Within r²SCAN+rVV10, a Hf atom (in C9H17HfN2O3; bonded to 2 N and C, and to 2 O of the surface) of the adsorbed product of the step O-Hf(C5H5)(NMe2)2* + O3 → O-Hf(NMe2)2(C5H5O3)* (earlier: HfCp(NMe2)3 binds at O-H and loses NMe2 as HNMe2) on α-cristobalite SiO2(101) with 4.9 single silanols per nm² (coverage 0.61 per nm²) (remark: the product may have lower forms) is found to have a shortest Hf-N bond distance of 2.03 Å, a longest Hf–N bond length of 2.05 Å, a d(Hf–C) of 2.27 Å, a distance from Hf to the nearest surface O atom of 1.97 Å, a longest Hf–O(surf) bond length of 2.52 Å and a height z (z = 0 at the top heavy atom of the adsorbate-free surface) of 1.3 Å.